DFT results

TiTaSb [I4/mmm, No. 139], (001) slab, 21.4 Å film by BEEF-vdW (remark: doubtful: it includes the strain energy of another functional's geometry) → surface energy 0.82 J m⁻²
Sr₃HfGe₂O₉ [P3̄m1, No. 164], point defect S_O (next to 1 Ge and 1 Hf), 1 in 27 by PBEsol → ΔE_sub 4.29 eV
BaMgS₂, (001)-cut slab, about 9 Å thick (on the ordered crystal's own axes), with Ca for the outermost Ba by HISS → theoretical bandgap energy 3.64 eV
Ru₂CoAl₂ [I4/mmm, No. 139] by LDA (remark: without LO-TO splitting) → ω_max(Γ) 401 1/cm